trigonal RbGeO6I(11-20) surface in P312, no. 149 (7.6 Å slab) was studied in HSE06, where its calculated band gap equals 2.83 eV.